Calculated properties

RPBE//r2SCAN+rVV10 predicts that the ligand transfer F* + SiCl3(CH3) → Cl* + SiFCl2(CH3), which hands Cl to a top Ga atom (originally bonded to 5 F) on GaF3(01-12) at its fivefold site (2.01 nm² cell) (remark: not checked against measurements) has an initial-state adsorption energy E_ads (negative values indicate binding) of 0.30 eV and a ΔE from separated reactants to adsorbed products, prior to desorption of 0.24 eV.
RPBE//r2SCAN+rVV10 gives the etch step Cl2(g) → Cl (on its neighbour Ge) + Cl (on the site's own Ge), with the surface's Ge-Ge (the named bond) parted (the first reaction of Cl2 near the Ge-Ge back bond of (*Ge)2GeF2; once the site has reacted with 1 F2) on Ge(111):F with one F per top Ge (1.25 nm² cell) (remark: not checked against measurements; an adsorbed atom starts beneath the surface) an initial-state adsorption energy E_ads (negative values indicate binding) of 0.26 eV and an energy of the product relative to the separated reactants of -0.80 eV.
r2SCAN+rVV10 gives the reaction SiH3(NSi2H6) → SiH3* + NSi2H6* (dissociative adsorption) on clean (-111) face of m-HfO2 (1.31 nm² cell) (remark: not checked against measurements) an initial-state adsorption energy ΔE_ads (negative if energetically favourable) of -1.76 eV and an E(product) − E(separated reactants) of -2.25 eV.
HSE06-D3(BJ)//r2SCAN+rVV10 predicts that the ligand transfer F* + BBr3 → Br* + BFBr2, which hands Br to a top Zr atom (originally bonded to 6 F) on (-111) surface of β-ZrF4 (1.80 nm² cell) (remark: not checked against measurements) has an initial-state adsorption energy E_ads (negative values indicate binding) of -0.63 eV, a reaction energy at infinite separation of both reactants and products of -0.44 eV, a ΔE from separated reactants to adsorbed products, prior to desorption of -0.97 eV and a desorption energy (E_des) of the gas-phase product of 0.53 eV.
rev-vdW-DF2//r2SCAN+rVV10 gives the reaction SnCl2(g) → SnCl2* (addition to dangling bonds; the Sn atom bridges the two sites) at the two atoms of one dimer (bare Ge and bare Ge) on silicon (001)-2x1 passivated with chlorine except at the sites involved (2.36 nm² cell) (remark: not checked against measurements; one of the step's bonds has already formed) an initial-state adsorption energy ΔE_ads (negative if energetically favourable) of -0.77 eV.
HSE06-D3(BJ)//r2SCAN+rVV10 with a ωB97M-V cluster correction gives the etch step (*N)2(*NH)Ti(NH2) + HF(g) → (*N)2(*NH)TiF + NH3(g) (HF replacing NH2; Ti in place of the reacting Si atom) on β-Si3N4(0001) with 6.0 NH2 and 6.0 NH per nm² (1.50 nm² cell) (remark: not checked against measurements; a proton is already shared or passed in the adsorbed state) a binding energy of the reactant to the surface (negative if bound) of -0.95 eV.
r2SCAN+rVV10 gives the reaction N-H* + ZrCp(NMe2)3 → N-Zr(C5H5)(NMe2)2* + HNMe2 (first ligand exchange) on α-cristobalite SiO2(101) slab with 4.9 surface NH2 sites per nm² (1.63 nm² cell) (remark: not checked against measurements; the surface is metastable, as it has a lower form) an initial-state adsorption energy ΔE_ads (negative if energetically favourable) of -0.93 eV, an energy of reaction ΔEr (reactants and products both separated) of -0.64 eV, an energy of reaction ΔEr at the most favourable site studied (reactants and products both separated) of -0.77 eV, a reaction energy ΔEr before product desorption, referenced to the separated reactants of -1.01 eV and a desorption energy E_des of the gaseous product of 0.37 eV.
r2SCAN+rVV10 gives the reaction C2H4(g) → C2H4* (addition to dangling bonds; one C atom bonds to each site) at the two atoms of the upper terrace's last dimer (bare Si and bare Si) on 2×1-reconstructed Si(001) with rebonded SB steps, otherwise H-terminated (4.73 nm² cell) (remark: not checked against measurements) a binding energy before reaction (negative if bound) of -0.50 eV and an E(product) − E(separated reactants) of -2.37 eV.
rev-vdW-DF2//r2SCAN+rVV10 gives the reaction O-Sn(NMe2)3* + H2O → O-Sn(NMe2)2(OH)* + HNMe2 (co-reactant's ligand exchange; following O-H* + Sn(NMe2)4 → O-Sn(NMe2)3* + HNMe2; the grafted Sn is bonded to one O and one OH of the surface) on hydroxylated β-Ga2O3(010), with 5.8 terminal OH and 5.8 bridging OH per nm² (1.37 nm² cell) (remark: not checked against measurements; the reference surface relaxed to a lower form) a binding energy before reaction (negative if bound) of -0.75 eV, an E_rxn (separated products vs. separated reactants) of -0.25 eV, an energy of reaction from isolated reactants to isolated products, at the best site identified of -0.52 eV and an energy of the adsorbed products relative to the separated reactants, before desorption of -0.09 eV.
RPBE//r2SCAN+rVV10 gives the ligand transfer F* + SnCl4 → Cl* + SnFCl3, which hands Cl to the added Al atom (originally bonded to 5 F) on α-AlF3 (01-12) surface with one additional AlF3 unit on it (1.92 nm² cell) (remark: not checked against measurements) an initial-state adsorption energy E_ads (negative values indicate binding) of 0.16 eV, a reaction energy at infinite separation of both reactants and products of 0.60 eV, a ΔE from separated reactants to adsorbed products, prior to desorption of 0.04 eV and a desorption energy (E_des) of the gas-phase product of 0.57 eV.
r2SCAN+rVV10 gives the ligand transfer F* + Zn(C2H5)2 → C2H5* + ZnF(C2H5), which hands C2H5 to a top Al atom (originally bonded to 2 O and 2 F) on fluorinated (0001)-oriented alpha-phase Al2O3, fluorine areal density 10.2×10¹⁴ cm⁻² (1.37 nm² cell) (remark: not checked against measurements; the starting site has a lower form) an initial-state adsorption energy E_ads (negative values indicate binding) of -0.81 eV, a reaction energy at infinite separation of both reactants and products of 0.44 eV, a ΔE from separated reactants to adsorbed products, prior to desorption of -0.79 eV and a desorption energy (E_des) of the gas-phase product of 1.23 eV.
rev-vdW-DF2//r2SCAN+rVV10 predicts that the reaction H(g) + H* → H2(g) (abstraction by a radical) at a surface N atom on H-covered InN(000-1) (H on three top atoms in four, 1.30 nm² cell) (remark: not checked against measurements) has a binding energy before reaction (negative if bound) of -0.24 eV, an E_rxn (separated products vs. separated reactants) of -0.08 eV, an energy of the adsorbed products relative to the separated reactants, before desorption of -0.14 eV and an E_des of the gaseous product of 0.07 eV.
rev-vdW-DF2//r2SCAN+rVV10 predicts that the etch step *PH + HF(g) → F (on 1 Ga) + *PH-H (HF splitting its H-F bond; once the site has reacted with 1 HF) on clean GaP(110) slab (1.25 nm² cell) (remark: not checked against measurements) has an initial-state adsorption energy E_ads (negative values indicate binding) of -0.92 eV and an energy of the product relative to the separated reactants of 0.06 eV.
HSE06-D3(BJ)//r2SCAN+rVV10 gives the ligand transfer O* + BF3 → O-BF2* + F*, which hands F to a top Zr atom (originally bonded to 6 O) on uncovered monoclinic ZrO2 (-111) (1.33 nm² cell) (remark: not checked against measurements) an initial-state adsorption energy E_ads (negative values indicate binding) of -2.37 eV.
ωB97M-V//r2SCAN+rVV10 gives the ligand transfer F* + SiHCl(CH3)2 → Cl* + SiHF(CH3)2, which hands Cl to a top Ga atom (originally bonded to 3 N and 3 F) on GaN(0001) at θ(F) = 0.75 ML with respect to top-layer Ga (1.40 nm² cell) (remark: not checked against measurements; the polar slab has an unscreened field) an initial-state adsorption energy E_ads (negative values indicate binding) of -1.37 eV, a ΔE from separated reactants to adsorbed products, prior to desorption of -1.94 eV and an energy of reaction from isolated reactants to desorbed products, with the surface in its most stable structure found of -0.85 eV.
RPBE//r2SCAN+rVV10 predicts that the reaction W(CO)6 → W(CO)5* + CO* (dissociative adsorption) on bare Al(111) surface (1.10 nm² cell) (remark: not checked against measurements) has a binding energy before reaction (negative if bound) of 0.19 eV, an E(product) − E(separated reactants) of 1.44 eV and an E_rxn at the most stable site found (product vs. separated reactants) of 0.66 eV.
r2SCAN+rVV10 gives the etch step CHF3(g) → CHF2 (on 1 As) + F (on 1 In) (CHF3 breaking its C-F bond) on clean (110) facet of InAs (1.57 nm² cell) (remark: not checked against measurements) a binding energy of the reactant to the surface (negative if bound) of -0.32 eV and an energy change on forming the product from the separated reactants of -0.47 eV.
r2SCAN+rVV10 gives the reaction O-H* + Ga(NMe2)3 → O-Ga(NMe2)2* + HNMe2 (first ligand exchange) on hydroxylated bixbyite In2O3(111), with 3.4 bridging OH per nm² (1.78 nm² cell) (remark: not checked against measurements; a more strongly bound state lies off this path) a binding energy before reaction (negative if bound) of -2.83 eV.
HSE06-D3(BJ)//r2SCAN+rVV10 predicts that the etch step (*C)3CH + HF(g) → (*C)3CF + H2(g) (HF replacing H) on H-saturated diamond(111) with every topmost C atom capped by one H (0.88 nm² cell) (remark: not checked against measurements) has a binding energy of the reactant to the surface (negative if bound) of -0.10 eV, an energy of reaction for infinitely separated reactants and products of 0.82 eV, a reaction energy before product desorption (relative to isolated reactants) of 0.76 eV and a desorption energy of the gas-phase product of 0.06 eV.
r2SCAN+rVV10 predicts that the reaction Ga(C2H5)3(g) → Ga(C2H5)2* + C2H5* (dissociative adsorption; Ga(C2H5)2 goes to the Sb atom and C2H5 to the In atom) at two bonded surface atoms (bare In and bare Sb) on clean InSb(110) (1.80 nm² cell) (remark: not checked against measurements) has a binding energy before reaction (negative if bound) of -0.92 eV and an E(product) − E(separated reactants) of -1.03 eV.
RPBE//r2SCAN+rVV10 predicts that the reaction AlCl3 → AlCl2* + Cl* (dissociative adsorption) on unpassivated TiN(100) surface (1.16 nm² cell) (remark: not checked against measurements; its electronic state is in doubt) has a binding energy before reaction (negative if bound) of -1.41 eV.
r2SCAN+rVV10 predicts that the reaction H2 → H* + H* (dissociative adsorption) on bare Ti(0001) surface (1.19 nm² cell) (remark: not checked against measurements; may bind too weakly, as it quenches the slab's magnetism in r2SCAN+rVV10; r2SCAN+rVV10's magnetism here may be an artefact) has a binding energy before reaction (negative if bound) of -0.17 eV.
RPBE//r2SCAN+rVV10 gives the reaction SiCl3CH3(g) → SiCl2CH3* + Cl* (dissociative adsorption) at the two atoms of one dimer (bare Si and bare Si) on otherwise H-covered 3C-SiC(001)-2×1 (1.52 nm² cell) (remark: not checked against measurements) a binding energy before reaction (negative if bound) of 0.32 eV and an E(product) − E(separated reactants) of -1.36 eV.
rev-vdW-DF2//r2SCAN+rVV10 predicts that the etch step *Pt + *OH + HBr(g) → *Pt-Br + H2O(g) (HBr turning OH into H2O; once the site has reacted with 1 HBr) on Pt(111), with a quarter layer of O in fcc hollows (2×2) (1.07 nm² cell) (remark: not checked against measurements; its electronic state is in doubt) has an initial-state adsorption energy E_ads (negative values indicate binding) of -0.48 eV, a reaction energy at infinite separation of both reactants and products of -1.56 eV, a ΔE from separated reactants to adsorbed products, prior to desorption of -1.94 eV and a desorption energy (E_des) of the gas-phase product of 0.38 eV.